First-principles data

1. SrCdSn2O6 (space group R3): DFT (LDA) mean atomic volume 13.3 Å³ per atom
2. ordered Cd0.6Zn0.4S (space group I-4m2): PET-OMAD-S (machine-learned potential) mean atomic volume 22.4 Å³ per atom
3. ordered Sc0.5Al0.5N (space group R-3m), -1.6% uniaxial strain along [11-20]: PET-OMAD-S (machine-learned potential) mean atomic volume 9.6 Å³ per atom
4. Ca2LaInN (space group P4/mmm): HISS mean atomic volume 25.3 Å³ per atom
5. Gd3Cu2AgO6 (space group C2/m): DFT-r2SCAN mean atomic volume 16.4 Å³ per atom
6. TiRuGe (space group P-6m2): DFT-PBEsol mean atomic volume 14.7 Å³ per atom
7. pyrite-type ZnO2, +2% biaxial strain in the (001) plane: AM05 mean atomic volume 9.9 Å³ per atom
8. SrCa2As2 (space group P-3m1): optB88-vdW mean atomic volume 30.5 Å³ per atom
9. Zr2MoRu (space group Fm-3m): DFT-PBEsol mean atomic volume 17.3 Å³ per atom
10. Mg2Cd2STe3 (space group Cm), -1.2% biaxial strain in the (001) plane: PET-MAD-S 1.6 (machine-learned potential) mean atomic volume 31.2 Å³ per atom
11. LaYO4 (space group P1), +3% biaxial strain in the (010) plane: PBEsol0 mean atomic volume 14.2 Å³ per atom
12. WMoSi2C4 (space group P3m1), -1% uniaxial strain along [0001]: PET-OMat-S (machine-learned potential) mean atomic volume 11.6 Å³ per atom